{"formula": "TiC", "sg": "Fm-3m, No. 225", "case": "migration of the F interstitial, resting state: F_C + kicked-out C, values at the highest TS for 3D diffusion, F coordination: 1 C + 3 Ti, off-lattice host C", "xc": "r2SCAN", "shortest F-C distance [Å]": 1.72, "shortest F-Ti distance [Å]": 2.01, "distance of F from the nearest ideal C site (a vacated one) [Å]": 0.84}